DFT results

[r2SCAN+rVV10//rev-vdW-DF2] surface step MoO₂Br₂* + Al* → MoO₂Br* + AlBr* on the (110) face of molybdenum (remark: this method puts whole depositions too far uphill): ΔE_rxn (species adsorbed separately) = 0.32 eV
[optB88-vdW//rev-vdW-DF2] the reaction Ti(CH3)2* → Ti(CH2)(CH3)* + H* on N/Ti-terminated TiN(100) (remark: this method puts whole depositions too far uphill): ΔE_rxn (species adsorbed separately) = 0.94 eV
[RPBE//rev-vdW-DF2] the reaction CH3C(C)CC(CH)CH2* + O* → CH2C(C)CC(CH)CH2* + OH* on Ru(10-15) (remark: not checked against measurements): ΔE_rxn (species adsorbed separately) = 0.23 eV
[rev-vdW-DF2//r2SCAN+rVV10] amorphous SiO₂ with 4.1 OH/nm², reaction [C6H4N3]* + MoO2Cl2 → Cl* + [C6H4N3]MoO2Cl at a full inhibitor layer of benzotriazole (bound by benzotriazole + OH* → C6H4N3* + H2O; 2.1 per nm²), less one molecule per cell,, 1.45 nm² cell (remark: not checked against measurements; one patch of a glass that a learned potential made; the reference layer relaxed to a lower form; the slab has a lower form): reaction energy with the products still adsorbed, referenced to the separated reactants = -0.21 eV
[HSE06-D3(BJ)//r2SCAN+rVV10] amorphous HfO2 with 6.7 OH per nm², reaction Hf(NEtMe)4 → HfC12H32N4(H)* (in which the surface's O-H bond parts, with what it took from the surface in brackets; Hf(NEtMe)4 = tetrakis(ethylmethylamido)hafnium) at a full inhibitor layer of bis(dimethylamino)dimethylsilane (bound by SiMe2(NMe2)2 + H* → SiC4H12N* + C2H7N; 1.7 per nm²), less one molecule per cell,, 1.19 nm² cell (remark: not checked against measurements; a product has no bond to the surface, and might desorb; one patch of a glass that a learned potential made): reaction energy with the products still adsorbed, referenced to the separated reactants = -1.72 eV
[rev-vdW-DF2] CH₃CH₂CH₂* → CH₃CHCH₂* + H* on Rh(211) (remark: not checked against measurements): ΔE_rxn (species adsorbed separately) = -0.52 eV
[rev-vdW-DF2] surface step C₂H₄* + O* → CH₂CH* + OH* on the (211) face of iridium (remark: not checked against measurements): ΔE_rxn (species adsorbed separately) = -0.08 eV
[optB88-vdW//r2SCAN+rVV10] NH₂/NH-terminated amorphous Si₃N₄ (4.3 NH₂/nm², 4.3 NH/nm²), reaction Ru(dmbd)(CO)3 → Ru(dmbd)(CO)2* + CO (Ru(dmbd)(CO)3 = tricarbonyl(2,3-dimethylbutadiene)ruthenium) at a full inhibitor layer of butanal (bound by butanal → C4H8O*; 0.9 per nm²), 1.16 nm² cell (remark: not checked against measurements; a spectator ligand has slipped on or left its metal; its edge-sharing tetrahedra may be unusually reactive; one patch of a glass that a learned potential made; the slab has a lower form): energy of the separated products relative to the separated reactants = 1.12 eV